Calculated properties

Compound & Space group & System & Functional & Remark & Result \\
\hline
RhSi & Pnma & Co interstitial migration, lattice parameters b < a < c & r2SCAN meta-GGA & - & Bader charge on Co at the saddle point -0.08 e; magnetic moment of Co at the transition state 1.56 Bohr magnetons; relaxation volume at the saddle point 14.3 Å³; closest Co-Si contact in the saddle-point configuration 2.20 angstrom; closest Co-Rh contact in the saddle-point configuration 2.39 angstrom \\
TiSi2 & Cmcm & vacancy-mediated Co diffusion, replacing titanium, paired with a titanium vacancy, with a < c < b & r2SCAN meta-GGA & - & Bader charge on Co at the saddle point -1.78 e; magnetic moment of Co at the transition state 0 Bohr magnetons; relaxation volume at the saddle point 13.2 Å³; closest Co-Si contact in the saddle-point configuration 2.11 angstrom; closest Co-Ti contact in the saddle-point configuration 2.38 angstrom \\
clean Co(0001) & - & surface Co atom (bonded to 9 Co, and to Si of the adsorbate; level with the adsorbate-free surface's top heavy atom) beside reacted SiMe3(NHSiMe3) (split into C5H16NSi2 (on Co) and CH3 (on Co)), coverage 0.68 × 10¹⁴ cm⁻² & r2SCAN on r2SCAN+rVV10 geometries & other products may be lower & ground-state partial charge on Co from Bader analysis -0.30 e; Bader charge on Co in the core-hole state, including the charge of the hole -0.33 e; ground-state local spin moment of Co 1.53 Bohr magnetons; local spin moment of Co in the presence of the core hole 0.34 Bohr magnetons \\
Pd2Si & P-62m & Co interstitial migration & r2SCAN meta-GGA & - & Bader charge on Co at the saddle point 0.23 e; magnetic moment of Co at the transition state 1.73 Bohr magnetons; relaxation volume at the saddle point 24.0 Å³; closest Co-Si contact in the saddle-point configuration 2.34 angstrom; closest Co-Pd contact in the saddle-point configuration 2.52 angstrom \\
an extra Co atom in amorphous La2Hf2O7 & - & charge +1, mean over cells' lowest sites & r2SCAN meta-GGA & a learned potential made the glass & net Bader charge of Co 0.77 e; net magnetic moment (spin) 2 Bohr magnetons \\